PW91 run on CrW4 (space group No. 166), (0001) surface plane, thickness t = 9.0 Å finished: electronic DOS in a window of about ±0.2 eV centered on the Fermi energy = 0.945 states/eV per atom
r²SCAN run on Hg2Te3Zn (space group No. 44), (010) surface plane, thickness t = 6.7 Å finished: average nearest-neighbour interatomic distance = 2.701 Å, z_max − z_min of the slab's atomic positions = 4.684 Å, closest atom–atom distance = 2.649 Å
GGA-PBEsol run on Cl8MgMnZn2, 2D slab finished: CBM depth below vacuum = 4.14 eV
GGA-PBEsol run on ilmenite NiTiO3 (space group R-3), (0001) surface, 13.6 Å film (remark: not the ground state) finished: average nearest-neighbour interatomic distance = 1.882 Å, z_max − z_min of the slab's atomic positions = 11.44 Å, closest atom–atom distance = 1.786 Å
GGA-PBE run on Au4Cu (space group No. 12), (001) surface plane, thickness t = 17.5 Å finished: surface energy γ = 0.72 J m⁻² [measured: Cu0.2Au0.8 (alloy): mean surface energy 1.14 J/m² (1123 K)]
r²SCAN run on AlAsGa2Sb2 (space group No. 44), (100) surface plane, thickness t = 6.4 Å finished: computed lowest direct bandgap = 0.600 eV
GGA-PBE run on MgZn3S3Se (space group R3m), (11-20) surface, 5.9 Å film finished: computed band-gap energy = 2.56 eV
PET-OMAD-S (machine-learned potential) run on MoReS2Te2 (space group No. 8) (remark: doubtful: it includes the strain energy of another functional's geometry) finished: E_form = -0.35 eV atom⁻¹